## LiAg$_{3}$Ti$_{2}$Se$_{6}$ (space group P31m)
G₀W₀@r2SCAN results
G0W0 electron lifetime at 15 eV above the CBM: 0.46 fs